First-principles data

crystal, space group, theory, surface energy [J/m²]
chalcopyrite GaAlN2 (102), -, r2SCAN, 2.28
pre-perovskite PbTiO3 (210), "I4/m, No. 87", r2SCAN, 0.47